Co4Ti2Zr3 (space group C2/m, monoclinic)
functional: r2SCAN
Bader partial charge averaged over Zr sites: 1.35 e
Bader partial charge averaged over Ti sites: 1.08 e
Bader partial charge averaged over Co sites: -1.55 e

MgBiBaF7 (space group P2_1/c, monoclinic)
functional: r2SCAN
Bader partial charge averaged over Ba sites: 1.76 e
Bader partial charge averaged over Bi sites: 2.26 e
Bader partial charge averaged over Mg sites: 1.79 e
Bader partial charge averaged over F sites: -0.83 e

PdCdF4 (space group I4/mcm, tetragonal)
functional: r2SCAN
Bader partial charge averaged over Cd sites: 1.56 e
Bader partial charge averaged over Pd sites: 1.17 e
Bader partial charge averaged over F sites: -0.68 e

LaRhCu4 (space group Cmmm)
functional: r2SCAN
Bader partial charge averaged over La sites: 1.53 e
Bader partial charge averaged over Rh sites: -0.77 e
Bader partial charge averaged over Cu sites: -0.19 e

C18H16FNO (space group P2_1, monoclinic)
functional: r²SCAN+rVV10
Bader partial charge averaged over C sites: 0.06 e
Bader partial charge averaged over H sites: 0.05 e
Bader partial charge averaged over O sites: -0.74 e
Bader partial charge averaged over N sites: -0.55 e
Bader partial charge averaged over F sites: -0.70 e

AuCu (space group Pmma, orthorhombic)
functional: r2SCAN
Bader partial charge averaged over Cu sites: 0.36 e
Bader partial charge averaged over Au sites: -0.36 e

MgZn2In (space group Amm2)
functional: r2SCAN
Bader partial charge averaged over Mg sites: 1.52 e
Bader partial charge averaged over Zn sites: -0.72 e
Bader partial charge averaged over In sites: -0.07 e

ScIrSi3 (space group I4mm)
functional: r2SCAN
Bader partial charge averaged over Sc sites: 1.64 e
Bader partial charge averaged over Ir sites: -3.01 e
Bader partial charge averaged over Si sites: 0.45 e

InZn2Ni8 (space group C2/m, monoclinic)
functional: r2SCAN
Bader partial charge averaged over Ni sites: -0.13 e
Bader partial charge averaged over Zn sites: 0.27 e
Bader partial charge averaged over In sites: 0.51 e

TaLa4N5 (space group I4, tetragonal)
functional: r2SCAN
Bader partial charge averaged over La sites: 1.62 e
Bader partial charge averaged over Ta sites: 2.36 e
Bader partial charge averaged over N sites: -1.77 e

CaIr3P2 (space group C2/m)
functional: r2SCAN
Bader partial charge averaged over Ca sites: 1.41 e
Bader partial charge averaged over Ir sites: -0.40 e
Bader partial charge averaged over P sites: -0.11 e

AmRb3P2S8 (space group P2_1, monoclinic)
functional: r²SCAN+rVV10
Bader partial charge averaged over Rb sites: 0.84 e
Bader partial charge averaged over Am sites: 1.81 e
Bader partial charge averaged over P sites: 1.64 e
Bader partial charge averaged over S sites: -0.95 e

PuIn2RbI6 (space group R3, rhombohedral)
functional: r²SCAN+U
Bader partial charge averaged over Rb sites: 0.85 e
Bader partial charge averaged over In sites: 0.66 e
Bader partial charge averaged over Pu sites: 1.80 e
Bader partial charge averaged over I sites: -0.66 e

Ag6Rh3Ba14 (space group P3m1, trigonal)
functional: r2SCAN
Bader partial charge averaged over Ba sites: 1.00 e
Bader partial charge averaged over Rh sites: -1.80 e
Bader partial charge averaged over Ag sites: -1.42 e

AlTeS2 (space group R-3m, rhombohedral)
functional: r2SCAN
Bader partial charge averaged over Al sites: 2.36 e
Bader partial charge averaged over Te sites: 0.36 e
Bader partial charge averaged over S sites: -1.36 e

C22H18CuLu2N2O18 (space group P-1)
functional: r²SCAN+rVV10
Bader partial charge averaged over N sites: -1.33 e
Bader partial charge averaged over H sites: 0.21 e
Bader partial charge averaged over Lu sites: 2.31 e
Bader partial charge averaged over Cu sites: 1.20 e
Bader partial charge averaged over C sites: 0.72 e
Bader partial charge averaged over O sites: -1.27 e

Cu3K2CsP2 (space group R-3m, rhombohedral)
functional: r²SCAN+rVV10
Bader partial charge averaged over Cs sites: 0.71 e
Bader partial charge averaged over K sites: 0.76 e
Bader partial charge averaged over Cu sites: 0.00 e
Bader partial charge averaged over P sites: -1.11 e

C36H30As2N2O4Pd (space group P-1)
functional: r²SCAN+rVV10
Bader partial charge averaged over N sites: 0.47 e
Bader partial charge averaged over H sites: 0.07 e
Bader partial charge averaged over Pd sites: 0.38 e
Bader partial charge averaged over C sites: -0.09 e
Bader partial charge averaged over As sites: 1.04 e
Bader partial charge averaged over O sites: -0.55 e

Ti7MnSr6Ba2O24 (space group Cmm2, orthorhombic)
functional: r²SCAN+U
Bader partial charge averaged over Ba sites: 1.56 e
Bader partial charge averaged over Sr sites: 1.63 e
Bader partial charge averaged over Mn sites: 2.02 e
Bader partial charge averaged over Ti sites: 2.37 e
Bader partial charge averaged over O sites: -1.31 e

Bi2In2Sc5 (space group Cmce, orthorhombic)
functional: r²SCAN+rVV10
Bader partial charge averaged over Sc sites: 1.46 e
Bader partial charge averaged over In sites: -1.92 e
Bader partial charge averaged over Bi sites: -1.73 e

Sn2In2Pd (space group I4_1/amd, tetragonal)
functional: r2SCAN
Bader partial charge averaged over Pd sites: -0.74 e
Bader partial charge averaged over In sites: 0.34 e
Bader partial charge averaged over Sn sites: 0.02 e

Ca2CuRuO6 (space group P21/c)
functional: r²SCAN+U
Bader partial charge averaged over Ca sites: 1.61 e
Bader partial charge averaged over Cu sites: 1.37 e
Bader partial charge averaged over Ru sites: 2.13 e
Bader partial charge averaged over O sites: -1.12 e

C16H16CoN2O4 (space group P-1, triclinic)
functional: r²SCAN+rVV10
Bader partial charge averaged over N sites: -1.32 e
Bader partial charge averaged over H sites: 0.06 e
Bader partial charge averaged over Co sites: 1.41 e
Bader partial charge averaged over C sites: 0.34 e
Bader partial charge averaged over O sites: -1.27 e

VNa2RbO4 (space group I-42m, tetragonal)
functional: r2SCAN
Bader partial charge averaged over Rb sites: 0.84 e
Bader partial charge averaged over Na sites: 0.88 e
Bader partial charge averaged over V sites: 2.23 e
Bader partial charge averaged over O sites: -1.21 e